First-principles data

[DFT-LDA] rhombohedral RbO3Cl (space group R3m, rhombohedral) (remark: doubtful: it includes the strain energy of another functional's geometry): enthalpy of formation = -1.08 eV/atom; vs expt.: formation enthalpy = -392.4 kJ/mol (298 K)
[r²SCAN] hexagonal ZrMoNb2N4 (space group P-6m2, hexagonal): enthalpy of formation = -1.15 eV/atom
[GGA-PBEsol] tetragonal Na2HgO2 (space group I4/mmm, tetragonal): enthalpy of formation = -1.11 eV/atom
[DFT-LDA] cubic YC6 (space group Pm-3m, cubic): enthalpy of formation = 2.09 eV/atom
[PET-MAD-S 1.6 (machine-learned potential)] trigonal TaV2CN2 (space group P3m1, trigonal): enthalpy of formation = -1.01 eV/atom
[PET-OMAD-S (machine-learned potential)] trigonal Hf2TaC2N (space group P3m1, trigonal): enthalpy of formation = -1.21 eV/atom
[GGA-PBEsol] trigonal MgBeSe2 (space group P3m1, trigonal): enthalpy of formation = -0.90 eV/atom
[GGA-PBEsol] trigonal TiW3Al2C2 (space group P3m1, trigonal): enthalpy of formation = -0.28 eV/atom
[PET-OMAD-S (machine-learned potential)] tetragonal LaPd2Pb (space group P4/mmm, tetragonal): enthalpy of formation = -0.58 eV/atom
[PET-OMat-S (machine-learned potential)] tetragonal Cd2ZnSeTe2 (space group I-4m2, tetragonal): enthalpy of formation = -0.51 eV/atom
[r²SCAN] hexagonal RuMo3N4 (space group P-6m2, hexagonal): enthalpy of formation = -0.14 eV/atom
[PET-OMAD-S (machine-learned potential)] cubic Sc4AsP3 (space group Pm-3m, cubic): enthalpy of formation = -1.51 eV/atom
[GGA-PBEsol] tetragonal SnGe4C (space group I-4m2, tetragonal): enthalpy of formation = 0.49 eV/atom
[GGA-PBEsol] InAl2PAs2 (space group I-4m2): enthalpy of formation = -0.37 eV/atom
[GGA-PBEsol] La3ScN (space group Pm-3m): enthalpy of formation = -0.53 eV/atom
[GGA-PBEsol] cubic In4Sb3As (space group P-43m, cubic): enthalpy of formation = -0.09 eV/atom